First-principles data

1. dissociation of adsorbed Cu(C2H5) into Cu* and C2H5* on Cu(111): rev-vdW-DF2 transition-state Cu–C bond length for the bond being broken 2.75 angstrom, absolute value of the transition-state imaginary frequency, frozen slab 43 cm-1, transition-state net Bader charge of the adsorbate -0.14 e, ZPE difference between transition state and initial state -0.03 eV
2. reaction Cu(C2H5)* → Cu* + C2H5* on Al-terminated θ-CuAl2(001): rev-vdW-DF2 transition-state Cu–C bond length for the bond being broken 3.49 angstrom, absolute value of the transition-state imaginary frequency, frozen slab 30 cm-1, transition-state net Bader charge of the adsorbate -1.47 e, ZPE difference between transition state and initial state -0.01 eV